Computed values

According to GFN1-xTB (tight binding), rhombohedral Si₃C₂ [R3m] ((0001) in-plane biaxial strain of -4.5%) has an average DOS within approximately ±0.2 eV of the Fermi level of 0.162 states/eV per atom. At the DFT-PBEsol level, purple gold (Al₂Au) shows an average DOS within approximately ±0.2 eV of the Fermi level of 0.305 states/eV per atom and a mean carrier speed at the Fermi energy of 10.98 10⁵ m/s. According to DFT-PBE, orthorhombic V₂O₅ [Cmmm] has an average DOS within approximately ±0.2 eV of the Fermi level of 0.191 states/eV per atom. At the DFT-PBE level, cubic MnSi [P2₁3] (same cell size and shape as MnGe) shows an average DOS within approximately ±0.2 eV of the Fermi level of 0.652 states/eV per atom, a spin polarisation of the electronic states near the Fermi level of 2.04 % and a maximum local spin moment of 2.045 μB. When unstrained MnSi (cubic B20, P213) is measured, the ordered moment is 0.4 μB (for Mn, helimagnetic ordered state). At the DFT-PBE level, BaAl2PbO6 [P4/mmm] shows an average DOS within approximately ±0.2 eV of the Fermi level of 0.634 states/eV per atom. At the PBE+D3(BJ) level, NbWS2Se2 [P-6m2] shows an average DOS within approximately ±0.2 eV of the Fermi level of 0.472 states/eV per atom. At the DFT-PBEsol level, Ge5Sn [I-4m2] shows an average DOS within approximately ±0.2 eV of the Fermi level of 0.068 states/eV per atom. According to TPSS, hexagonal ZrMoSi [P-62m] (same cell size and shape as ZrRuSi) has an average DOS within approximately ±0.2 eV of the Fermi level of 0.993 states/eV per atom. According to DFT-PBE, rhombohedral RuNi [R-3m] has an average DOS within approximately ±0.2 eV of the Fermi level of 1.328 states/eV per atom, a mean carrier speed at the Fermi energy of 3.683 10⁵ m/s, a Drude plasma energy ħω_p averaged over directions of 7.543 eV, an in-plane Drude plasma frequency of 7.928 eV, a ħω_p,c of 6.706 eV and a product of resistivity and electron mean free path, averaged over directions of 4.592 10⁻¹⁶ Ω m². At the DFT-PBE level, tetragonal CaMnFeP₂ [I-4m2] ((001) in-plane biaxial strain of +2%) shows an average DOS within approximately ±0.2 eV of the Fermi level of 0.813 states/eV per atom, a total energy per atom referenced to zero strain of 9.655 meV per atom and a ⟨σ∥⟩ (tension positive) of 5.305 GPa. According to DFT-r2SCAN, orthorhombic PtAl₄ [Ccce] has an average DOS within approximately ±0.2 eV of the Fermi level of 0.358 states/eV per atom. According to DFT-r2SCAN, trigonal FeNi₅ [P-3m1] has an average DOS within approximately ±0.2 eV of the Fermi level of 1.171 states/eV per atom, a spin polarisation of the electronic states near the Fermi level of -75.89 % and a maximum local spin moment of 3.056 μB. According to DFT-PBEsol, trigonal WMo₂ [P-3m1] has an average DOS within approximately ±0.2 eV of the Fermi level of 0.552 states/eV per atom and a mean carrier speed at the Fermi energy of 7.646 10⁵ m/s. At the DFT (LDA) level, rhombohedral B₄NAsSb₂ [R3m] shows an average DOS within approximately ±0.2 eV of the Fermi level of 0.100 states/eV per atom. At the DFT-PBE level, trigonal HfNb₂N₃ [P-3m1] shows an average DOS within approximately ±0.2 eV of the Fermi level of 0.438 states/eV per atom. According to DFT-PBEsol, a sheet of MoTe2 (+2% uniaxial strain in its plane, at right angles to a shortest lattice vector) (remark: doubtful) has an average DOS within approximately ±0.2 eV of the Fermi level of 0.250 states/eV per atom. According to DFT-PBE, rhombohedral Ru₂Nb₃N₅ [R-3m] (under an applied pressure of 9 GPa) has an average DOS within approximately ±0.2 eV of the Fermi level of 0.355 states/eV per atom. At the DFT-r2SCAN level, monoclinic Se [C2/m] (remark: doubtful) shows an average DOS within approximately ±0.2 eV of the Fermi level of 0.126 states/eV per atom. At the DFT-PBEsol level, orthorhombic Ir₂PtNiSi₄ [Amm2] ((010) in-plane biaxial strain of -3.6%) shows an average DOS within approximately ±0.2 eV of the Fermi level of 0.396 states/eV per atom, a total energy per atom referenced to zero strain of 17.64 meV per atom and a ⟨σ∥⟩ (tension positive) of -3.024 GPa. According to DFT-PBEsol, Cd3GaN [Pm-3m] has an average DOS within approximately ±0.2 eV of the Fermi level of 0.619 states/eV per atom. At the DFT-PBE level, Au2Cu3NiSn2 [Pm] shows an average DOS within approximately ±0.2 eV of the Fermi level of 0.403 states/eV per atom. According to DFT-PBEsol, trigonal Mo₃IrCuAl₃ [P3m1] ((0001) in-plane biaxial strain of +1%) has an average DOS within approximately ±0.2 eV of the Fermi level of 0.538 states/eV per atom, a total energy per atom referenced to zero strain of 3.140 meV per atom and a ⟨σ∥⟩ (tension positive) of 3.287 GPa. At the DFT-PBE level, hcp Ag [P63/mmc] (started as hcp) shows an average DOS within approximately ±0.2 eV of the Fermi level of 0.292 states/eV per atom, a mean carrier speed at the Fermi energy of 13.14 10⁵ m/s and a relative total energy (R-3m phase taken as zero) of 1.39 meV per atom. According to DFT (LDA), rhombohedral SnBiSbS₄ [R3m] (same cell size and shape as SnBiSbSe₄) (remark: doubtful) has an average DOS within approximately ±0.2 eV of the Fermi level of 0.098 states/eV per atom. At the DFT-r2SCAN level, tetragonal Hf₂Si₂PI [P4mm] (under uniaxial strain of +2% in the [001] direction) (remark: doubtful) shows an average DOS within approximately ±0.2 eV of the Fermi level of 0.181 states/eV per atom. At the DFT (LDA) level, YRh2 [Fd-3m] (remark: doubtful: the k-mesh, or the interpolation on it, may be too coarse) shows an average DOS within approximately ±0.2 eV of the Fermi level of 0.556 states/eV per atom. At the DFT (LDA) level, orthorhombic CoNiGeSi [Pmn2₁] (under uniaxial strain of -1.2% in the [010] direction) shows an average DOS within approximately ±0.2 eV of the Fermi level of 0.343 states/eV per atom, a total energy per atom referenced to zero strain of 0.540 meV per atom and a longitudinal stress in uniaxial tension (+) or compression (−) of -1.242 GPa. According to DFT-PBEsol, hexagonal MoReTe₄ [P-6m2] has an average DOS within approximately ±0.2 eV of the Fermi level of 0.608 states/eV per atom, a spin polarisation of the electronic states near the Fermi level of 16.27 % and a maximum local spin moment of 0.344 μB. According to DFT-r2SCAN, VMoN2 [P4/mmm] (remark: doubtful) has an average DOS within approximately ±0.2 eV of the Fermi level of 0.568 states/eV per atom, a mean carrier speed at the Fermi energy of 3.900 10⁵ m/s, a spin polarisation of the electronic states near the Fermi level of -9.04 % and a maximum local spin moment of 1.381 μB. According to r2SCAN+rVV10, MoTaSe4 [P-6m2] has an average DOS within approximately ±0.2 eV of the Fermi level of 0.408 states/eV per atom. According to DFT-r2SCAN, tetragonal Pb₂NbSnO₆ [P4mm] has an average DOS within approximately ±0.2 eV of the Fermi level of 0.161 states/eV per atom. At the optB86b-vdW level, monoclinic Au₂In₃ [C2/m] (under an applied pressure of 0.5 GPa) shows an average DOS within approximately ±0.2 eV of the Fermi level of 0.363 states/eV per atom.